Simulation summary

[RPBE on r2SCAN geometries] cubic TiN (#225), Mo dopant on a Ti site (Mo_Ti) (remark: not checked against measurements): solution energy of Mo relative to bulk Mo and bulk Ti = 2.95 eV
[RPBE on r2SCAN geometries] an extra Ta atom in amorphous Ru50Ta50, relaxed from the largest voids, mean over sites (remark: not checked against measurements; a learned potential made the glass): formation energy with μ_Ta = E(bulk Ta) = 0.59 eV, solution energy at the saddle point of the lowest-barrier hop, relative to bulk Ta = 1.79 eV
[PBEsol on r2SCAN geometries] Ru atom inserted into amorphous Ga2O3, charge state +1, EF at midgap, averaged over the lowest-energy site of each cell (remark: not checked against measurements; a learned potential made the glass; an electronic state is unsure): formation energy with μ_Ru = E(bulk Ru) = 1.85 eV, solution energy relative to a free Ru atom = -5.92 eV
[r2SCAN+rVV10] a-Al2O3, one H2 molecule, most favorable site in one cell, center to nearest glass atom 2.56 Å before insertion, shortest contact after insertion 2.28 Å for H–O (remark: not checked against measurements; a learned potential made the glass): gas insertion energy E_ins (w.r.t. the free gas, negative for binding) = 0.08 eV, ΔZPE of dissolution = 0.13 eV
[PBEsol on rescaled r2SCAN geometries] cubic Au (#225), O in an interstitial position (O_i), most favorable site, O 4-fold coordinated to Au, μ_O referenced to H2O consumed and H2 formed (remark: the same calculation in r2SCAN missed its lab check on heats of solution): solution energy E_sol excluding zero-point energy = 3.97 eV, ΔE_sol (with r2SCAN ZPE correction) = 3.74 eV
[HSE06 on r2SCAN geometries] Li atom inserted into amorphous Si4O5N2, net charge 0, mean of per-cell minimum-energy sites (remark: not checked against measurements; a learned potential made the glass; charge or spin leaves the guest in some cells): solution energy relative to a free Li atom = -2.41 eV
[RPBE on r2SCAN geometries] ZrC (Fm-3m), interstitial Cu (remark: not checked against measurements): heat of solution of Cu from bulk copper = 4.96 eV
[PBE0-D3(BJ) on r2SCAN+rVV10 geometries] hydrogenated amorphous silicon nitride (SiN:H) with 20% H (modelled as Si44N62H26), one HF molecule, at one cell's lowest site, centred 1.92 Å from the nearest atom of the undisturbed glass, closest contact H to N 1.45 Å (remark: not checked against measurements; the glass is a bond-switching model; for the intact gas, which may also react with the glass): gas insertion energy E_ins (w.r.t. the free gas, negative for binding) = -0.70 eV
[RPBE on rescaled r2SCAN geometries] cubic Al3Sc (#221), B bound to the Sc vacancy, B coordination: 4 Al + 1 Sc, vacancy E_f included, reference states: α-B (rhombohedral) and pure Sc (remark: not checked against measurements; a site further from the vacancy may bind it more): solution energy E_sol excluding zero-point energy = 3.65 eV
[PBEsol on rescaled r2SCAN geometries] tetragonal Ti2N (#136), O in an interstitial position (O_i), most favorable position, O surrounded by 6 Ti and 2 N atoms, with respect to O in gaseous O2 (remark: not checked against measurements): solution energy E_sol excluding zero-point energy = -4.24 eV, ΔE_sol (with r2SCAN ZPE correction) = -4.21 eV
[r2SCAN] Na atom inserted into amorphous W2C, initially placed in the largest voids and relaxed, averaged over sites (remark: not checked against measurements; a learned potential made the glass; the glass settled further at some sites): formation energy with μ_Na = E(bulk Na) = 2.39 eV
[RPBE on r2SCAN geometries] tetragonal TiAl3 (#139), Ni dopant on an Al site (Ni_Al), most favorable crystallographically distinct site (remark: not checked against measurements): solution energy of Ni relative to bulk Ni and bulk Al = 0.39 eV